First-principles data

- TmAgGe (P-62m), -1.5% biaxial strain in the (0001) plane: MACE-MPA-0 (machine-learned potential) energy relative to the unstrained cell 4.145 meV/atom, mean in-plane stress, positive in tension -2.248 GPa
- BaYNiO4 (Pnma): PBE+U volume 13.5 Å³/atom
- KFeTe2 (C2/c): mBJ largest spin moment on one atom 3.256 μB
- rhombohedral ordered ZnS0.8Te0.2 (R-3m): LDA formation energy -0.55 eV/atom